Calculated properties

alpha-Al2O3 (R-3c), La on Al's site next to Zr on Al's site, charge +1, atom: O with 3 Al at 1.85 to 2.02 Å and 1 Zr at 2.01 Å, 2.0 Å from the defect by DFT (r2SCAN) => ground-state Bader charge of O -1.56 e, defect-induced change in the Bader charge on oxygen 0.11 e
monoclinic HfO$_{2}$ (#14), magnesium-sulfur pair (MgHf–SO), net charge -2, at the O lattice position having 3 Hf atoms 2.04 to 2.14 Å away by DFT (r2SCAN) => Bader atomic charge at a single O site (distance to defect centre: 3.9 Å) -1.31 e, Bader atomic charge at a single O site (distance to defect centre: 4.0 Å) -1.29 e, Bader atomic charge at a single O site (distance to defect centre: 4.9 Å) -1.29 e
hydroxyl-covered wurtzite-type ZnO(0001) bearing 5.6 bridge-bonded OH groups per square nanometer, surface O atom (bonded to H and 2 Zn; donating an H bond to O; 0.1 Å above the adsorbate-free surface's top heavy atom) beside intact adsorbed C2H4, at a coverage of 0.92/nm² by r2SCAN on r2SCAN+rVV10 geometries (remark: the slab has an unscreened polarization field; a bond of the surface opens) => Bader charge on O in the ground state -1.28 e, Bader charge of O with the core hole (hole charge included) -0.81 e
bare, unpassivated ($\bar{1}$11) surface of the monoclinic polymorph of ZrO$_{2}$, surface O atom (bonded to 2 Zr, and to Ta of the adsorbate; 0.1 Å above the adsorbate-free surface's top heavy atom) beside intact adsorbed Ta(NMe2)5, at a coverage of 0.75/nm² by r2SCAN on r2SCAN+rVV10 geometries (remark: partly dissociated, with a bond stretched by over 18%) => Bader charge on O in the ground state -1.28 e, Bader charge of O with the core hole (hole charge included) -0.80 e
am-SiO$_{2}$ with a surface F concentration of 4.1 at./nm², surface O atom (bonded to 2 Si, and to Hf of the adsorbate; 2.0 Å below the adsorbate-free surface's top heavy atom; one of 2 alike) beside intact adsorbed HfF4, at a coverage of 0.69/nm² by r2SCAN on r2SCAN+rVV10 geometries (remark: one small patch, and a learned potential made the glass; the surface is metastable, as it has a lower form) => Bader charge on O in the ground state -1.61 e, Bader charge of O with the core hole (hole charge included) -0.91 e, CLS_max − CLS_min for O 1s over like atoms (initial state) 0.14 eV
bare (010) face of beta-Ga$_{2}$O$_{3}$, O atom (in ClMoO2; bonded to Mo, and to Ga of the surface) of reacted MoO2Cl2 (split into ClMoO2 (on Ga and O) and Cl (on Ga)), at a coverage of 0.73/nm² by r2SCAN on r2SCAN+rVV10 geometries (remark: the surface is metastable, as it has a lower form; other products may be lower) => Bader charge on O in the ground state -0.97 e, Bader charge of O with the core hole (hole charge included) -0.64 e, extra electrons in the adsorbate's Bader volumes with the core hole relative to the ground state (overestimate of charge transfer) 0.45
hafnon (HfSiO$_{4}$), oxygen divacancy (VO–VO), charge -2, atom: O with 1 Si at 1.58 Å and 1 Hf at 2.01 Å, 4.2 Å from the defect by DFT (r2SCAN) (remark: the vacancy's electrons may be shared out unevenly) => ground-state Bader charge of O -1.49 e, defect-induced change in the Bader charge on oxygen -0.01 e
bare anatase TiO2(101), O atom (bonded to H and C, and to Ti of the surface; donating an H bond to O) of intact adsorbed iPrOH, coverage 0.86 per nm² by r2SCAN on r2SCAN+rVV10 geometries => Bader charge on O in the ground state -1.20 e, Bader charge of O with the core hole (hole charge included) -0.76 e, extra electrons in the adsorbate's Bader volumes with the core hole relative to the ground state (overestimate of charge transfer) 0.15